Calculated properties

r²SCAN run on Pd5AlSn (P4/mmm) finished: formation energy per atom = -0.6 eV/atom
r2SCAN+U run on RaCo2(PO4)2 (R-3) finished: average electron effective mass = 6.40 m_e
r²SCAN run on ScPt3Si2 (C2/m) finished: calculated band-gap energy = 0.0 eV
r2SCAN+rVV10 run on Na3AcBi2S6 (C2/m) finished: EFG Vzz (Bi) = 1.15 ×10²¹ V/m², quadrupole asymmetry parameter for bismuth = 0.51, magnitude of the Bi quadrupole coupling constant = 11.8 MHz, position of the highest-frequency peak in the bismuth NQR spectrum = 1.92 MHz, EFG Vzz (Ac) = 10.1 ×10²¹ V/m², quadrupole asymmetry parameter for actinium = 0.23
r²SCAN run on YPt7Sb2 (I4/mmm) finished: compression modulus = 175 GPa
r2SCAN+U+rVV10 run on Fe2PdI8 (C2/m) finished: energy separation to the next valence band of the same spin = 0.00 eV
r²SCAN run on Ba8IrAu2Zn (P2/m) finished: second-order elastic constant C11 = 23.7 GPa, second-order elastic constant C12 = 12.0 GPa, second-order elastic constant C13 = 16.3 GPa, second-order elastic constant C22 = 29.3 GPa, second-order elastic constant C23 = 14.7 GPa, second-order elastic constant C33 = 23.1 GPa
r2SCAN+U run on CsTl2CeF6 (P21/c) finished: spontaneous magnetization = 0.051 T